Simulation summary

Q: What does r2SCAN+rVV10 give for tetragonal AgAu2GeTe4 (I-42m)?
A: The real part of the dielectric function at 633 nm is 4.4 and the imaginary part of the relative permittivity at 633 nm is 5.3.

Q: What does r2SCAN give for tetragonal TiPt6Al (P4/mmm)?
A: The real part of the dielectric function at 633 nm is 13 and the imaginary part of the relative permittivity at 633 nm is 36.

Task: estimate the r2SCAN result for tetragonal La2IrZn7 (P-4m2).
Answer: real part of the dielectric function at 633 nm -7.8 and imaginary part of the relative permittivity at 633 nm 15

Q: What does r2SCAN give for AlB2-type TaB2 (P6/mmm)?
A: The real part of the dielectric function at 633 nm is -15 and the imaginary part of the relative permittivity at 633 nm is 17.

Task: estimate the r2SCAN result for tetragonal La3ZnAl2 (P4/mmm).
Answer: real part of the dielectric function at 633 nm -1.6 and imaginary part of the relative permittivity at 633 nm 22

Task: estimate the r2SCAN result for orthorhombic ThVB4 (Cmmm).
Answer: real part of the dielectric function at 633 nm 7.7 and imaginary part of the relative permittivity at 633 nm 16

Task: estimate the r2SCAN result for tetragonal Hf4WIn3 (P4/mmm).
Answer: real part of the dielectric function at 633 nm 2.7 and imaginary part of the relative permittivity at 633 nm 28

Q: What does r2SCAN give for tetragonal Sr5MgGa4 (P4/mmm)?
A: The real part of the dielectric function at 633 nm is -8.1 and the imaginary part of the relative permittivity at 633 nm is 11.

Task: estimate the r2SCAN result for tetragonal TiW3 (P4/mmm).
Answer: real part of the dielectric function at 633 nm -1.5 and imaginary part of the relative permittivity at 633 nm 25

Q: What does r2SCAN+rVV10 give for rhombohedral La5BiSb4 (R-3m)?
A: The real part of the dielectric function at 633 nm is 9.5 and the imaginary part of the relative permittivity at 633 nm is 9.2.

Q: What does r2SCAN give for orthorhombic BaIr2Al3 (Cmcm)?
A: The real part of the dielectric function at 633 nm is -4.5 and the imaginary part of the relative permittivity at 633 nm is 11.

Q: What does r2SCAN give for Hf5Ru6Sb (Immm)?
A: The real part of the dielectric function at 633 nm is 10 and the imaginary part of the relative permittivity at 633 nm is 21.